First-principles data

CsKAu<sub>2</sub> (Amm2) by r2SCAN shifted to the HSE06 gap → refractive index n along [100] at λ = 589 nm 3.25, refractive index n<sub>b</sub> at 589 nm 2.95, RI at 589 nm (along c) 2.59
PbS3O10 (Pbcn) by r2SCAN shifted to the HSE06 gap → refractive index n along [100] at λ = 589 nm 1.72, refractive index n<sub>b</sub> at 589 nm 1.72, RI at 589 nm (along c) 1.73
MnCr2S4 (C2/m) by r2SCAN shifted to the HSE06 gap → refractive index at 589 nm at 45° to the c axis 3.32, n (λ = 589 nm, E at 17° to a) 3.55, refractive index n<sub>b</sub> at 589 nm 3.70
BiCuW<sub>2</sub>O<sub>8</sub> (P-1) by r2SCAN shifted to the HSE06 gap+SOC → refractive index at 589 nm at 15° to the c axis 2.39, n (λ = 589 nm, E at 11° to a) 2.79, n(589 nm, E nearly ⊥ ac) 3.02
PaGeO<sub>4</sub>Cl (C2/m) by r2SCAN shifted to the HSE06 gap → refractive index n<sub>b</sub> at 589 nm 1.96, RI at 589 nm (along c) 2.02, refractive index at 589 nm normal to the bc plane 2.09
Cs2Li2NiF6 (C2/m) by r2SCAN+U shifted to the HSE06 gap → RI at 589 nm (along c) 1.54, refractive index n<sub>b</sub> at 589 nm 1.54, refractive index at 589 nm normal to the bc plane 1.55
Ba2(PO4)I (P21/c) by r2SCAN shifted to the HSE06 gap → refractive index at 589 nm at 33° to the c axis 1.78, n (λ = 589 nm, E at 54° to a) 1.79, refractive index n<sub>b</sub> at 589 nm 1.81
monazite-type anhydrous calcium sulfate by r2SCAN shifted to the HSE06 gap → refractive index n<sub>b</sub> at 589 nm 1.66, principal refractive index at 589 nm (axis nearly normal to the ab plane) 1.67, n (λ = 589 nm, E at 3° to a) 1.69; vs observed: CaSO4 (γ (soluble anhydrite), P6222): refractive index 1.501 (at 589 nm, in the basal plane)